Simulation summary

According to r2SCAN on HSE06 geometries, Al on Sn's site next to a vacancy of O in rutile SnO2 in P42/mnm (charge +2, spin 1/2, about Cs symmetry, nucleus: Sn with 6 O at 2.04 to 2.08 Å, 4.63 Å from the atom with the most spin) (remark: the isotropic part lacks core polarization) has an isotropic ¹¹⁹Sn hyperfine coupling a of 18.2 MHz and an axial ¹¹⁹Sn hyperfine coupling b (A∥ = a + 2b) of 0.39 MHz.
According to HSE06 hybrid DFT, a Sn–O defect pair (Sn(Si)–O(i)) in α-quartz SiO2 (charge +2, spin 1, about C1 symmetry, nucleus: Sn with 5 O at 1.88 to 2.39 Å, part of the defect, 3.42 Å from the atom with the most spin) (remark: the isotropic part lacks core polarization) has an isotropic ¹¹⁹Sn hyperfine coupling a of 6.79 MHz and an axial ¹¹⁹Sn hyperfine coupling b (A∥ = a + 2b) of -0.72 MHz.
According to PBEsol on HSE06 geometries, a Sn–Si defect pair (Sn(Si)–Si(i)) in diamond cubic Si in Fd-3m (charge +1, spin 1/2, about Cs symmetry, nucleus: Sn with 5 Si at 2.52 to 2.68 Å, part of the defect, 2.68 Å from the atom with the most spin) (remark: this charge is never the stable one; rough, as it's sensitive to the k-mesh; the isotropic part lacks core polarization) has an isotropic ¹¹⁹Sn hyperfine coupling a of -27.5 MHz and an axial ¹¹⁹Sn hyperfine coupling b (A∥ = a + 2b) of -3.33 MHz.
At the DD-PBE0 on HSE06 geometries level, a Sn–vacancy defect pair (SnGa–VGa) in ZnGaInO4 in P2/m (Ga and Zn ordered in rows, charge -1, spin 1/2, about C1 symmetry, nucleus: Sn with 5 O at 1.94 to 2.06 Å, part of the defect, 4.01 Å from the atom with the most spin) (remark: this charge is never the stable one; the isotropic part lacks core polarization) shows an isotropic ¹¹⁹Sn hyperfine coupling a of 3.58 MHz and an axial ¹¹⁹Sn hyperfine coupling b (A∥ = a + 2b) of 0.37 MHz.
According to PBEsol on HSE06 geometries, a Sn substitutional on Zr (SnZr) in baddeleyite (ZrO2) (charge +1, spin 1/2, about C1 symmetry, nucleus: Sn with 7 O at 2.03 to 2.41 Å, part of the defect, 2.17 Å from the atom with the most spin) (remark: the isotropic part lacks core polarization) has an isotropic ¹¹⁹Sn hyperfine coupling a of 146 MHz and an axial ¹¹⁹Sn hyperfine coupling b (A∥ = a + 2b) of 3.54 MHz.